crystal, space group, method, remark, result
MgW2O6, "Pmn2_1, orthorhombic", r2SCAN+U, -, "gain of the lowest order found, collinear or not, over the try's own 0.0 meV per magnetic atom; gain of a non-collinear order with the crystal held 0.0 meV per magnetic atom; gain of a non-collinear order over the lowest collinear one 0.0 meV per magnetic atom; gain of a non-coplanar order over the lowest flat or collinear one 0.0 meV per magnetic atom; magnetisation with spins free to turn 0.00 T; net moment per magnetic atom with spins free to turn 0.00 μB"
CuBeO2, P42/mmc, HSE06, -, mean altermagnetic splitting in HSE06 0.254 eV
Hf3P2S3, "P2_1/m, monoclinic", r2SCAN+rVV10, -, net moment 0.0 μB/atom
CuV8O20, "P-1, triclinic", r2SCAN, the magnetic order is undecided, largest atomic moment 0.16 μB; magnetisation 0.03 T; size of the spin polarisation at Fermi level 100 %; lead of parallel spins over the best other order 0.0 meV per magnetic atom